- SnHfSSe₃ (Pm), fixed SnTiSSe₃ cell: BEEF-vdW DOS within ~0.2 eV of EF 0.176 states/eV per atom
- Co₂Pt₂Fe (Imm2): PET-OMat-S (machine-learned potential) heat of formation -0.09 eV per atom
- Rb₂ScSbSe₄ (P2/m): SevenNet-0 (machine-learned potential) heat of formation -1.14 eV per atom
- C₆F₄I₂ (P2₁/c), biaxially strained by +2% in the (001) plane: rVV10 conduction-band effective mass 0.63 m₀